Crystal  Space group  Functional  Volume [Å³ per atom]
AgGa2ZrO6  Pc  r²SCAN  11.4